First-principles data

hybrid DFT (HSE06) predicts that a Si dangling bond with N_2O back-bonds and its Si swapped for B, in the interface region of Si2N2O on a Si(001) substrate (3.4 Å into the amorphous Si2N2O from interface 2) (remark: one site in one model; shallow levels aren't counted) has a charge state of lowest formation energy over the whole Si band gap of 0.00 e. HISS gives interstitial O near the interface of HfO2 on Si(001) (7.1 Å into the amorphous HfO2 from interface 2, the lower (001) face of Si against HfO2, bonded to 2 Hf + 1 O at charge 0, bonded to 3 Hf at charge -2) (remark: one site in one model; shallow levels aren't counted; includes a wider rearrangement of the stack; its depth differs with its charge) a charge state of lowest formation energy over the whole Si band gap of -2 e. DFT (r2SCAN) predicts that an O vacancy near the interface of HfO2/SiO2 on Si(001) (model 2) (0.0 Å into the Si from interface 1, the upper (001) face of Si against SiO2) (remark: one site in one model; shallow levels aren't counted) has a charge state of lowest formation energy over the whole Si band gap of 0.00 e. HISS gives an O vacancy with added 2 H near the interface of SiO2 on Si(001) (model 3) (0.4 Å into the amorphous SiO2 from interface 1) (remark: one site in one model; shallow levels aren't counted) a charge state of lowest formation energy over the whole Si band gap of 0.00 e.